Q: What does rev-vdW-DF2 give for Si atom adsorbed on Mo(110) at a Si precoverage of 10.7 nm⁻² (supercell area of 1.12 nm²) (remark: an adsorbed state may be short-lived)?
A: The total net Bader charge summed over the adsorbate atoms is -0.05 e, the adsorption-induced work function shift Δφ is 0.01 eV and the highest adsorbate normal-mode frequency (harmonic approximation) is 234 cm^-1.

Task: estimate the DFT-LDA result for barium-doped HfO2 in the polar Pca2_1 phase, Ba on 3.12% of cation sites with compensating V_O on 1.56% of O sites ((111) film, +1% biaxial strain, Hf31BaO63 SQS cell, single domain, axis 1 = long axis, axis 3 ∥ P (fluorite reference)) (remark: not checked against measurements).
Answer: d33,f along the film normal -1.46 pm/V

Q: What does rev-vdW-DF2 give for the AlClI* → AlCl* + I* step on the Al-terminated γ-TiAl(110) slab (remark: this method puts whole depositions too far uphill)?
A: The ΔE_r (each adsorbed species calculated separately) is 0.16 eV.

Q: What does r²SCAN give for an O atom (bonded to 2 In and 1 Ga; to 1 In, 1 Ga and 1 Zn without the defect; 3.71 Å from the defect) at interstitial H (charge +1; as a hydroxyl; nearest metals Zn at 2.4 Å, In at 2.5 Å, Ga at 2.6 Å, Ga at 2.9 Å and In at 2.9 Å) in amorphous multicomponent oxide with In, Ga and Zn cations in a mole ratio of 3:1:2 (remark: such values missed their lab check; a learned potential made the glass; includes a lasting rearrangement of the glass)?
A: The ¹⁷O quadrupolar coupling constant C_Q is 5.48 MHz and the asymmetry parameter η of the electric field gradient tensor is 0.67.

Task: estimate the r²SCAN+rVV10 result for a free-standing Hf0.5Zr0.5O2 slab (parent phase: monoclinic P21/c, orientation: (011), cation layers: 8) (4 H2O adsorbed on each side of the slab per 38 Å² cell, alternating Hf and Zr cation planes) (remark: not checked against measurements; some molecules are loosely bound and turn easily; sensitive to the arrangement of H).
Answer: average nearest-neighbour bond length in cation plane 1 starting from the higher-vacuum-level face 2.135 angstrom, average nearest-neighbour bond length in cation plane 2 starting from the higher-vacuum-level face 2.131 angstrom, average nearest-neighbour bond length in cation plane 3 starting from the higher-vacuum-level face 2.134 angstrom, average nearest-neighbour bond length in cation plane 4 starting from the higher-vacuum-level face 2.131 angstrom, average nearest-neighbour bond length in cation plane 5 starting from the higher-vacuum-level face 2.131 angstrom and average nearest-neighbour bond length in cation plane 6 starting from the higher-vacuum-level face 2.134 angstrom

Q: What does RPBE give for Si-site Ta at the Σ11 symmetric tilt grain boundary with (113) boundary plane and [1-10] tilt axis in fluorite CoSi2 (1 solute atom per 0.94 nm²) (remark: not checked against measurements; the fracture surfaces are metastable)?
A: The free-surface minus interface segregation energy per solute atom (Rice-Wang, negative = embrittling), with the solute at its as-cleaved surface site is 0.36 eV.

Task: estimate the DFT-LDA result for aluminum and germanium co-doped monoclinic ZrO2 (P21/c) on 6.25% and 3.12% of cation sites respectively, with 1.56% of O sites vacant for charge compensation (zero stress, one Zr29Al2GeO63 special quasirandom structure (SQS)) (remark: not checked against measurements).
Answer: smallest of the three pseudocubic lattice parameters 5.057 angstrom, length of the middle pseudocubic axis 5.118 angstrom and longest edge of the pseudocubic cell 5.262 angstrom

Task: estimate the r²SCAN+rVV10 result for the etch step *OH + *OH → *O + H2O(g) (H2O forming from OH and a neighbouring OH; once the site has reacted with 2 HCl) on clean MgO(100) surface (cell area 1.41 nm²).
Answer: highest occupied energy level of the slab relative to vacuum after the reaction step and removal of any gaseous product -5.91 eV, lowest unoccupied energy level of the slab relative to vacuum after the reaction step and removal of any gaseous product -2.67 eV and outward surface dipole change per cell from before to after the step, with any gas-phase product removed 0.17 e Å

Task: estimate the CCSD(T)//ωB97X-D3(BJ) result for the dissociation of an isolated GaFI molecule into GaI and F⁻ upon capture of a free electron (remark: not checked against measurements).
Answer: thermodynamic threshold energy at 0 K -0.07 eV

Task: estimate the scalar-relativistic r²SCAN result for the isolated neutral Br–Xe diatomic system (minimum-energy electronic state among those found).
Answer: HOMO energy at 2.2 Å -4.34 eV, HOMO energy at 2.4 Å -5.41 eV, HOMO energy at 2.6 Å -6.30 eV, HOMO energy at 2.8 Å -7.02 eV and HOMO energy at 3 Å -7.16 eV

Q: What does harmonic transition-state theory on rev-vdW-DF2 give for the hydrogen-transfer step N2H4* + Me-amd* → NH2NH* + HMe-amd* over Ir(111) (HMe-amd: N,N'-dimethylacetamidine, Me-amd: N,N'-dimethylacetamidinate) (remark: this method missed its lab check on barriers; the barrier may be too low, as DFT didn't follow the whole path)?
A: The common logarithm of the rate constant of the forward reaction in s⁻¹ per site, at 200 °C and unit coverages is 6.2, the common logarithm of the rate constant of the forward reaction in s⁻¹ per site, at 300 °C and unit coverages is 7.2, the common logarithm of the rate constant of the forward reaction in s⁻¹ per site, at 400 °C and unit coverages is 7.9 and the base-10 logarithm of the per-site reverse rate constant in s⁻¹ at 300 °C and unit coverages is 7.6.

Task: estimate the r²SCAN+rVV10 result for tetragonal Hf0.5Zr0.5O2 (P42/nmc) with cation sites 6.25% occupied by La and O sites 1.56% vacant for compensation and 1.56% vacant uncompensated (zero stress, one Hf15Zr15La2O62 special quasirandom structure (SQS)) (remark: the tetragonal cell is distorted, and is tetragonal only on average; the cell is held, and may deform if free).
Answer: ⟨Z*⟩ of La 4.32 e, ⟨Z*⟩ of Hf 5.31 e, ⟨Z*⟩ of Zr 5.21 e and ⟨Z*⟩ of O -2.68 e